DFT results

When a pair of substitutional O atoms on adjacent top and bottom S sites in freestanding monolayer 2H-MoS2 is calculated with r2SCAN+rVV10 (remark: not checked against measurements), the E_f (q = 0) relative to O2 gas and α-S is -2.84 eV.